formula, space group, theory, average DOS within approximately ±0.4 eV of the Fermi level [states/eV per atom]
W3V, Fm-3m, HSE06 hybrid DFT, 0.342
Au₄SnSb, "P4mm, no. 99", DFT-LDA, 0.334